- palladium sulfide Pd5S in C2/m: DFT-PBEsol volume 14.4 Å³/atom
- NbAu in P4/mmm, -1% biaxial strain in the (001) plane: HISS volume 17.0 Å³/atom